{"formula": "orthorhombic PdSe2 (001)/tetragonal Ba2ZnN2 (001) interface", "xc": "r²SCAN+rVV10 with HSE06 band edges", "band offset CBM(PdSe2) − CBM(Ba2ZnN2) [eV]": -0.64}
{"formula": "Cmc21 Bi2SiO5(100) on I4/mmm K2HgO2(001)", "xc": "r²SCAN+rVV10 with HSE06 band edges", "remark": "this method missed its lab check", "band offset CBM(Bi2SiO5) − CBM(K2HgO2) [eV]": -2.46}
{"formula": "cubic PbSe (100)/tetragonal SnO (001) interface", "xc": "r²SCAN+rVV10 with HSE06 band edges", "remark": "this method missed its lab check", "band offset CBM(PbSe) − CBM(SnO) [eV]": 0.08}
{"formula": "cubic PbS (100)/cubic Cu3TaTe4 (100) interface", "xc": "r²SCAN+rVV10 with HSE06 band edges", "remark": "this method missed its lab check", "band offset CBM(PbS) − CBM(Cu3TaTe4) [eV]": -1.11}
{"formula": "rhombohedral KDyS2 (0001)/orthorhombic Bi2O2S (021) interface", "xc": "r²SCAN+rVV10 with HSE06 band edges", "remark": "4f levels left out; this method missed its lab check", "band offset CBM(KDyS2) − CBM(Bi2O2S) [eV]": 2.69}
{"formula": "tetragonal ZnSiAs2 (101)/tetragonal AgGaS2 (101) interface", "xc": "r²SCAN+rVV10 with HSE06 band edges", "remark": "this method missed its lab check", "band offset CBM(ZnSiAs2) − CBM(AgGaS2) [eV]": 0.16}
{"formula": "cubic PbSe (100)/hexagonal MoTe2 (0001) interface", "xc": "r²SCAN+rVV10 with HSE06 band edges", "remark": "this method missed its lab check", "band offset CBM(PbSe) − CBM(MoTe2) [eV]": -0.41}
{"formula": "hexagonal CuAlO2 (10-10)/cubic PbSe (111) interface", "xc": "r²SCAN+rVV10 with HSE06 band edges", "remark": "this method missed its lab check", "band offset CBM(CuAlO2) − CBM(PbSe) [eV]": 1.44}